Simulation summary

Crystal  Symmetry  System  Functional  Remark  Result
alpha-Al₂O₃  -  Y–O complex (Y_Al–Oᵢ)  r2SCAN  Y_Al–O_i(-2) is lower with its parts further apart  metastable (-2/-1) double acceptor level above the valence band 3.34 eV
zinc-blende InP  F-43m  Be on In's site next to N on P's site  HSE06  -  metastable (+1/+2) double donor level above the valence band 0.74 eV; metastable (+1/+2) double donor level below the conduction band 0.61 eV